{"compound": "a bilayer of α-In2Se3-type Al2Te3 (fourfold side down) sliding from AbBcA BaAcB to AbBcA CbBaC stacking", "system": "sites lettered from the bottom, anions in capitals", "method": "DFT-LDA", "remark": "not checked against measurements", "lattice constant (fixed at the monolayer value) [Å]": 4.035}